{"compound": "tetragonal Co2BaSbAs", "space_group": "#107", "method": "r2SCAN meta-GGA", "remark": "doubtful: the cells may be in different spin or electronic states, so their differences needn't come from the stated change", "cell volume per atom [Å³/atom]": 21.2}
{"compound": "tetragonal Ga2SiSe", "space_group": "#122", "method": "TM", "remark": "doubtful: the cell isn't fully relaxed", "hole effective mass mh* harmonically averaged over directions [m₀]": 0.205}
{"compound": "orthorhombic Ga3Fe2Mn", "space_group": "#65", "method": "GGA-PBEsol", "net magnetization [μ_B/atom]": 0.86}
{"compound": "TaWPd6", "space_group": "Cmmm", "method": "WC", "remark": "doubtful: it includes the strain energy of another functional's geometry", "alloy formation enthalpy from the I4/mmm parent compounds TaPd3 and WPd3 [meV/atom]": -5.539}
{"compound": "monoclinic Ca4TeSF4", "space_group": "#12", "method": "SevenNet-0 (machine-learned potential)", "remark": "without LO-TO splitting", "maximum zone-center phonon frequency (no LO-TO splitting) [cm^-1]": 300}
{"compound": "AuInSTe", "space_group": "Cc", "method": "MACE-MPA-0 (machine-learned potential)", "remark": "without LO-TO splitting", "maximum zone-center phonon frequency (no LO-TO splitting) [cm^-1]": 338}
{"compound": "Na2ZnO2", "space_group": "R-3m", "method": "SevenNet-0 (machine-learned potential)", "remark": "doubtful: it relaxed to a cell whose proportions differ from the given one's by over 8%", "cell volume per atom [Å³/atom]": 17.7}
{"compound": "tetragonal Al2TiW5", "space_group": "#115", "method": "r2SCAN+SOC", "cell volume per atom [Å³/atom]": 15.4}
{"compound": "tetragonal calcium fluoroberyllate (CaBeF4)", "space_group": "#88", "system": "+1.8% shear, axes [110] and [001]", "method": "r2SCAN meta-GGA", "E_strained − E_unstrained [meV/atom]": 0.530, "shearing stress [GPa]": 0.872}
{"compound": "orthorhombic RhMnSrAs2", "space_group": "#22", "method": "GGA-PBEsol", "lattice parameter a [angstrom]": 5.643, "unit-cell parameter b [angstrom]": 5.646, "lattice constant c [angstrom]": 11.92, "ρ [g/cm^3]": 6.913, "average nearest-neighbor distance [angstrom]": 2.581}
{"compound": "triclinic Co4Sb3AsS4", "space_group": "#1", "method": "GGA-PBEsol", "remark": "doubtful", "hole effective mass mh* harmonically averaged over directions [m₀]": 0.554}
{"compound": "HfPd", "space_group": "P4/nmm", "method": "PET-OMat-S (machine-learned potential)", "cell volume per atom [Å³/atom]": 18.4}
{"compound": "Mo2Ru3Ni", "space_group": "P3m1", "system": "+1.5% shear strain between [11-20] and [1-100]", "method": "HSE06 hybrid DFT", "DOS near EF (about ±0.2 eV) [states/eV per atom]": 0.775, "E_strained − E_unstrained [meV/atom]": 0.847, "shearing stress [GPa]": 1.395}
{"compound": "TaNb3As2P2", "space_group": "Cm", "method": "WC", "cell volume per atom [Å³/atom]": 16.4}
{"compound": "tetragonal CuRhYSi2", "space_group": "#119", "method": "r2SCAN-L", "cell volume per atom [Å³/atom]": 16.1}
{"compound": "orthorhombic Ni2Sr2SiGe5", "space_group": "#38", "method": "r2SCAN meta-GGA", "calculated bandgap energy [eV]": 0.00}
{"compound": "rhombohedral GaBiF6", "space_group": "#148", "system": "under biaxial strain of +0.5% in the (11-20) plane", "method": "GGA-PBEsol", "E_strained − E_unstrained [meV/atom]": 0.131, "mean in-plane stress (negative in compression) [GPa]": 0.273}
{"compound": "monoclinic SnPb2Ba3S6", "space_group": "#5", "method": "DD-r2SCANH", "calculated bandgap energy [eV]": 2.89}
{"compound": "hexagonal AlNi6Nb", "space_group": "#187", "method": "r2SCAN meta-GGA", "remark": "doubtful", "phonon-limited in-plane resistivity ρab at room temperature [micro-ohm cm]": 52.57, "phonon resistivity ρph parallel to c at room temperature [micro-ohm cm]": 32.58, "λe-ph": 0.139, "electron mean free path at room temperature [nm]": 13.74}
{"compound": "orthorhombic PtRuLa2Si6", "space_group": "#38", "method": "PET-OMat-S (machine-learned potential)", "bulk modulus B [GPa]": 113}
{"compound": "trigonal Ge2SnS2Se", "space_group": "#156", "method": "PET-OMat-S (machine-learned potential)", "lowest optical-branch frequency at the BZ center (negative for an imaginary mode) [cm^-1]": 48.54}
{"compound": "orthorhombic SnPbSeTe", "space_group": "#38", "system": "+2% equibiaxial strain in (010), other strain components zero", "method": "r2SCAN+rVV10", "average nearest-neighbor distance [angstrom]": 2.868, "shortest Se–X distance (X in the first shell) [angstrom]": 2.685, "maximum first-shell Se–neighbour separation r_max [angstrom]": 2.685}
{"compound": "tetragonal YBaTe2F", "space_group": "#123", "method": "r2SCAN meta-GGA", "ρ [g/cm^3]": 5.214, "average nearest-neighbor distance [angstrom]": 2.829, "lattice parameter a [angstrom]": 6.025, "lattice constant c [angstrom]": 4.391, "average Te-site bond length (2 nearest neighbors) [angstrom]": 3.012}
{"compound": "IrIn6", "space_group": "P4/mmm", "system": "at 4 GPa", "method": "DFT-LDA", "cell volume per atom [Å³/atom]": 21.8}
{"compound": "trigonal RhAgS2", "space_group": "#164", "method": "SG4", "remark": "without LO-TO splitting", "maximum zone-center phonon frequency (no LO-TO splitting) [cm^-1]": 302}
{"compound": "trigonal AlScYN3", "space_group": "#156", "method": "PET-OMat-S (machine-learned potential)", "lowest optical-branch frequency at the BZ center (negative for an imaginary mode) [cm^-1]": 139.6, "mean phonon thermal conductivity κph at a temperature of 300 K [W/m·K]": 6.486, "κL (⊥ c, 300 K) [W/m·K]": 6.368, "κph ∥ c at room temperature [W/m·K]": 6.723, "direction-averaged lattice contribution to the thermal conductivity at room temperature with every element isotopically pure [W/m·K]": 6.487}
{"compound": "rhombohedral IrLuF6", "space_group": "#148", "method": "HSE06 hybrid DFT", "calculated bandgap energy [eV]": 4.57}
{"compound": "orthorhombic NiCoB2", "space_group": "#38", "method": "r2SCAN meta-GGA", "ΔEf [eV atom⁻¹]": -0.26}
{"compound": "tetragonal Pd3TaTi4", "space_group": "#123", "method": "GGA-PBEsol", "cell volume per atom [Å³/atom]": 15.6}
{"compound": "GaAlN2", "space_group": "Cm", "system": "+0.75% uniaxial strain along [100]", "method": "r2SCAN meta-GGA", "static k value": 9.0}
{"compound": "spinel MgV2O4", "space_group": "Fd-3m", "method": "GGA-PBEsol", "remark": "not the ground state", "lowest optical-branch frequency at the BZ center (negative for an imaginary mode) [cm^-1]": 24.77}
{"compound": "tetragonal LaBaS2F", "space_group": "#129", "system": "under biaxial strain of -1% in the (100) plane", "method": "GGA-PBEsol", "E_strained − E_unstrained [meV/atom]": 1.503, "mean in-plane stress (negative in compression) [GPa]": -0.961}